First-principles data

| compound | symmetry | theory | remark | magnetic moment per atom [μB per atom] |
|---|---|---|---|---|
| LiBSe2O8 | P-4 | r²SCAN | - | 0.00 |
| Ti4CoNi | F-43m | r²SCAN | the magnetic order is undecided | 0.11 |
| γ-Nb4N3 | I4/mmm | r²SCAN | - | 0.00 |
| HfIrAl | Pnma | r²SCAN | - | 0.00 |